Computed values

Crystal; Space group; Case; Functional; Remark; Result
monoclinic hafnium oxide; -; Lu substitutional on Hf neighboring an O vacancy, at the O site with 3 Hf neighbors (average distance 2.08 Å), spin moment 0 μB in the +1 charge state and 1 μB in the 0 charge state, with the 0 charge state in a metastable structure; HISS; "from an extrapolated curve; such barriers missed their lab check, and real ones can be far lower"; classical electron capture barrier at charge +1 from the configuration coordinate diagram 0.06 eV
diamond cubic Si; Fd-3m; Zn on Si's site next to Zn on Si's site, net spin 2 μB at charge 0 and 1 μB at charge -1; HSE06; "the spin is unsure; from an extrapolated curve; such barriers missed their lab check, and real ones can be far lower"; classical hole-capture energy barrier from the crossing of the configuration-coordinate curves, initial charge -1 0.30 eV
beta-Ga2O3; C2/m; vanadium (V, which isn't a vacancy) on Ga's site, on the Ga site with 4 O neighbours at a mean 1.84 Å, net spin 0 μB at charge +2 and 1 μB at charge +1, in a metastable form at charge +1; HISS; such barriers missed their lab check, and real ones can be far lower; "classical electron capture barrier at charge +2 from the configuration coordinate diagram 0.57 eV; ΔEb for e⁻ capture (Marcus), initial charge state +2 0.58 eV"